First-principles data

compound; case; method; remark; result
dissociation of adsorbed CHCCHCHO into adsorbed CHCHCCH and O on Rh(100); -; RPBE//rev-vdW-DF2; -; activation barrier from the adsorbed reactant 1.10 eV
dissociation step *COH → *OH + *C on the Al-terminated (100) facet of NiAl; -; optB88-vdW//rev-vdW-DF2; "the same calculation in rev-vdW-DF2 missed its lab check; the saddle has no imaginary mode on a rigid slab"; activation barrier from the adsorbed reactant 0.34 eV
reaction Ni(CH2CHCH2)(Cp)* → Ni(Cp)* + CH2CHCH2* on Ni-terminated δ-Ni2Si(100) (axes b < a < c) precovered with 13.4 Si per nm²; A = 1.05 nm²; RPBE//rev-vdW-DF2; "the surface itself rearranges; the top lies below the separated reactants or products"; "activation barrier from the adsorbed reactant -0.08 eV; energy of the transition state relative to the gas-phase reactant -1.05 eV"
the reaction SiH(CH3)3* → Si(CH3)3* + H* on Ir(111) precovered with 1.9 hfac per nm²; 1.61 nm² cell, hfac: hexafluoroacetylacetonate; RPBE//rev-vdW-DF2; the reactant is unbound in this method, so this means little; activation barrier from the adsorbed reactant 0.10 eV
Mo(PF3)* → Mo* + PF3* step on silicon-terminated Mo5Si3(110); -; optB88-vdW//rev-vdW-DF2; "the same calculation in rev-vdW-DF2 missed its lab check; a ligand is bound by another atom than usual"; activation barrier from the adsorbed reactant 1.13 eV
reaction Si2Cl6* → 2 SiCl3* on Ni/Si-terminated NiSi(111) precovered with 1.9 acac per nm²; 1.54 nm² cell, acac: acetylacetonate; r²SCAN+rVV10//rev-vdW-DF2; "the same calculation in rev-vdW-DF2 missed its lab check on clean surfaces' barriers; DFT didn't follow the whole path; further bonds break past the saddle"; "activation barrier from the adsorbed reactant 1.34 eV; energy of the transition state relative to the gas-phase reactant 0.67 eV"
the reaction CHNH2* → NH2* + CH* on Al-terminated Ni2Al3(10-11); -; optB88-vdW//rev-vdW-DF2; the same calculation in rev-vdW-DF2 missed its lab check; activation barrier from the adsorbed reactant 0.85 eV
O transfer to the surface (MoOCl4* → MoCl4* + O*) on the Si-terminated (112) slab of tetragonal MoSi2 with a preadsorbed I layer of 5.6 atoms nm⁻²; A = 1.24 nm²; RPBE//rev-vdW-DF2; "the surface itself rearranges; the layer rearranges into a higher form than its reference, and a lower one may exist; the barrier may be too high, as the path starts above the reactants' lowest state; the search may have missed a lower arrangement of the layer; the reactant is unbound in this method, so this means little"; activation barrier from the adsorbed reactant 2.32 eV
reaction MoH2(EtCp)2* → MoH2(cyclo[C(CHCH3)CHCHCHCH])(EtCp)* + H* on Mo(110) precovered with 1.7 (EtCp) per nm²; A = 1.75 nm²; rev-vdW-DF2; "this method missed its lab check on clean surfaces' barriers; an adsorbate's ring lies on the surface, and has nearly left its metal"; activation barrier from the adsorbed reactant 0.78 eV
the reaction CoCp(CO)2* → Co(CO)2* + (Cp)* on Si-terminated CoSi2(111) precovered with 2.0 (Cp) per nm²; 1.49 nm² cell; RPBE//rev-vdW-DF2; "the layer rearranges into a higher form than its reference, and a lower one may exist; the search may have missed a lower arrangement of the layer; DFT didn't follow the whole path; the reactant is unbound in this method, so this means little"; activation barrier from the adsorbed reactant 1.13 eV
Al(CH3CH(CH2)CH3)2Cl* → Al(CH3CH(CH2)CH3)2* + Cl* on the Al-terminated D0₂₃ ZrAl3(110) surface; -; RPBE//rev-vdW-DF2; -; "activation barrier from the adsorbed reactant 0.07 eV; energy of the transition state relative to the gas-phase reactant -0.09 eV"
CHCCCC* dissociation into CHCCC* and C* on the Al/Ru-terminated RuAl(110) surface; -; RPBE//rev-vdW-DF2; -; activation barrier from the adsorbed reactant 1.02 eV